Computed values

We ran HSE on Sr3BiS4 (1 0 0) [I4/mmm, no. 139] (15.0 Å slab) (remark: doubtful: it includes the strain energy of another functional's geometry) and found that its surface energy per unit area is 0.3 J m-2. We ran HISS on Na6AsBi (11-20) [P-6m2, no. 187] (5.2 Å slab) and found that its theoretical E_g is 0.8 eV. We ran DFT-LDA on Y2CuSe (1 0 0) [Cmcm, no. 63] (7.7 Å slab) and found that its mean density of states in a window of roughly ±0.2 eV centred on E_F is 0.981 states/eV per atom. When the (001) surface of Ca2Ag3In2 [C2/m] (6.5 Å film) is calculated with GGA-PBEsol, the E_vac − E_F is 3.7 eV. We ran HSE06+D3 on a two-dimensional structure of AgCrO3F [C2/m, no. 12] (2-layer slab) and found that its avg. NN distance r_NN is 1.724 Å, its thickness between the outermost atoms is 12.03 Å and its mean layer spacing is 4.950 Å. We ran r²SCAN+D3(BJ)-ATM on ZrIr2In (1 0 0) [I4/mmm, no. 139] (6.4 Å slab) and found that its surface energy per unit area is 2.3 J m-2. We ran HSE on the Y_Ti defect in ramsdellite titanium dioxide [Pnma, no. 62] (site fraction 1/8) and found that its unit-cell edge length a is 9.767 Å, its unit-cell edge length b is 3.045 Å, its lattice constant c is 4.945 Å, its doped-site bond distance d_avg, averaged over the 6 nearest neighbours is 2.213 Å and its volume change per atom is 7.918 %. We ran GGA-PBEsol on a neutral Ca vacancy in CaRh2GaGe [I4mm] (25-atom cell, from the pure elements) and found that its defect formation energy is 3.6 eV. We ran HISS on Ti3Zn2N (0 0 1) [P4132, no. 213] (8.4 Å slab) (remark: doubtful: it includes the strain energy of another functional's geometry) and found that its surface energy per unit area is 2.2 J m-2. We ran HISS on CsScMnBr6 (11-20) [P312, no. 149] (13.6 Å slab) and found that its magnetic moment is 0.6 μB per atom. When CuPdBiSe3 (0 0 1) [P212121, no. 19] (13.3 Å slab) is calculated with HSE, the theoretical E_g is 1.4 eV. When Hf6CoPd2 [Amm2, no. 38] is calculated with r²SCAN+rVV10, the mean density of states in a window of roughly ±0.2 eV centred on E_F is 0.981 states/eV per atom. When the H_O defect (next to 1 Ru) in K2NiF4-type distrontium ruthenate (site fraction 1/20) is calculated with r²SCAN, the energy of substitution is 3.2 eV. We ran rev-vdW-DF2 on Zr4SiC2 [Cmcm, no. 63] and found that its mean density of states in a window of roughly ±0.4 eV centred on E_F is 0.498 states/eV per atom. When Mn substituting for V in VRh [P4/mmm] (1 in 16) is calculated with SevenNet-l3i5 (machine-learned potential), the energy of substitution is -0.1 eV. When the In_Sn defect (site 2 of 3) in La2Pd3TiSn4 [C222, no. 21] (site fraction 1/12) is calculated with HSE (remark: doubtful: it includes the strain energy of another functional's geometry), the energy of substitution is 0.1 eV. We ran DFT-LDA on LiCu3MnSe4 [P-43m, no. 215] and found that its mean density of states in a window of roughly ±0.4 eV centred on E_F is 0.474 states/eV per atom, its near-E_F spin polarization is 74.83 % and its max. atomic spin moment m_s is 3.186 μ_B. When a neutral Cr vacancy in Hf4CrN5 [R-3m] (40-atom cell) is calculated with r²SCAN, the average outward displacement of the defect's nearest neighbors is 0.119 Å and the displacement d_max of the most displaced host atom is 0.121 Å. We ran GGA-PBEsol on CuSn2 [Pnma] and found that its theoretical E_g is 0.0 eV. When rock-salt HfC [Fm-3m] is calculated with GGA-PBEsol, the mean density of states in a window of roughly ±0.4 eV centred on E_F is 0.142 states/eV per atom. We ran TASK on Ge2N2O [Cm] and found that its theoretical max. energy gap near E_F is 4.359 eV and its theoretical electronic gap between occupied and empty levels is 4.359 eV. When Ti6CuTe2 (10-10) [P-62m, no. 189] (6.1 Å slab) is calculated with DFT-LDA, the mean density of states in a window of roughly ±0.2 eV centred on E_F is 1.791 states/eV per atom. We ran r²SCAN on SnAgAuInBi [P3m1, no. 156] and found that its ΔH_f is 0.1 eV atom⁻¹. When Li substituting for Cu (next to 6 Co and 6 Cu) in Co2AgCu2 [R3m] (1 in 14) is calculated with BEEF-vdW, the mean density of states in a window of roughly ±0.4 eV centred on E_F is 0.847 states/eV per atom, the near-E_F spin polarization is -64.70 %, the net spin magnetisation per cell is 22.39 μ_B and the max. atomic spin moment m_s is 1.712 μ_B.